Computed values

* cubic MgO2, Na_Mg defect, substituted fraction x = 1/16: r2SCAN substitution energy 4.37 eV
* Zr5NiSb3 [P63/mcm], Zn_Ni defect, substituted fraction x = 1/4: HISS (remark: doubtful: the cells may be in different spin or electronic states, so their differences needn't come from the stated change) density of states within about 0.4 eV of the Fermi level 0.447 states/eV per atom
* FeSi2 [P4/mmm], Sc_Fe defect, 25% Sc doping: PBEsol density of states within about 0.4 eV of the Fermi level 0.612 states/eV per atom, spin polarisation near the Fermi level 22.42 %, net spin moment of the cell 3.562 μB, largest spin moment on one atom 1.021 μB
* TaSn2Se6, isolated sheet: vdW-DF3-opt2 work function 5.48 eV
* akimotoite (MgSiO3) [R-3], Ir_Mg defect, substituted fraction x = 1/14: BLYP (remark: doubtful: differences from other cells or methods may come from unequal k-meshes, smearings or other settings) largest spin moment on one atom 0.703 μB
* BaB2PbO6 [R-3], P_O defect, substituted fraction x = 1/24: r2SCAN0 computed widest gap near the Fermi level 3.693 eV, computed gap between filled and empty levels 3.693 eV, net spin moment of the cell 1 μB, largest spin moment on one atom 0.407 μB
* TaSn3S8 [P2/m], neutral V_S defect (site 4 of 4), 24-atom simulation cell, with respect to the elemental phases: PET-OMat-S (machine-learned potential) (remark: doubtful: it includes the strain energy of another functional's geometry) defect formation energy 1.55 eV
* Ti2CoAl [Cm], vanadium incorporated on the titanium sublattice (3-fold site), substituted fraction x = 1/18: MS-PBEl density of states within about 0.4 eV of the Fermi level 0.841 states/eV per atom, spin polarisation near the Fermi level -5.94 %
* Zr2MnIr2NiAl2 [P-4m2]: r2SCAN density of states within about 0.4 eV of the Fermi level 0.516 states/eV per atom
* TiWB2 [Amm2], neutral W-on-Ti antisite, 28-atom cell: r2SCAN density of states within about 0.4 eV of the Fermi level 0.260 states/eV per atom
* Ba2AgO4 [I4/mmm]: r2SCAN volume 16.2 Å³/atom
* Mg6Te5Se [C2/m]: r2SCAN bulk modulus 52 GPa